δ-TiH2 (space group Fm-3m), neutral H vacancy, 48-atom cell, H-rich | DFT (PBEsol) | defect formation energy: 0.94 eV
Sn3Ge5 (space group P3m1), neutral Sn vacancy (site 2 of 3), 32-atom cell, Sn-rich | PET-MAD-S 1.6+D3(BJ) (machine-learned potential) | defect formation energy: 2.50 eV